First-principles data

| Compound | Space group | Method | Energy separation between the spin-up and spin-down valence band maxima [eV] | Conduction band edge splitting ΔEc between spin channels [eV] |
|---|---|---|---|---|
| Ag₂VO(P₂O₇) | P2₁/c, no. 14 | r2SCAN+U | 0.12 | 0.04 |
| SrMn(PO₄)₂ | P1̄, no. 2 | r2SCAN+U | 0.05 | 1.42 |
| K₄Y₃PuSe₈ | R3̄m, no. 166 | r2SCAN+rVV10 | 0.95 | 0.55 |
| NpSn₂Cl₈ | C2/m, no. 12 | r2SCAN+rVV10 | 0.31 | 0.59 |
| CuVP₂S₆ | P1, no. 1 | r2SCAN+rVV10 | 0.46 | 0.99 |
| FeMoF₅ | C2/c, no. 15 | r2SCAN+U | 1.96 | 0.26 |
| CsBe2VCl8 | R-3 | r2SCAN+U+rVV10 | 0.19 | 1.29 |
| Na₄PuMo₄O₁₆ | I4₁/a, no. 88 | r2SCAN+U | 0.18 | 0.93 |
| Sr₂CrO₄Cl | Pbcm, no. 57 | r2SCAN+U | 2.06 | 0.87 |
| Cs2UF6 | P-3m1 | r2SCAN+U | 4.05 | 0.55 |
| C₁₀H₈Br₂Cl₂CuN₂ | P2₁/c, no. 14 | r2SCAN+rVV10 | 0.71 | 1.38 |
| Na₂MgMn₂O₆ | C2/m, no. 12 | r2SCAN+U | 0.37 | 0.88 |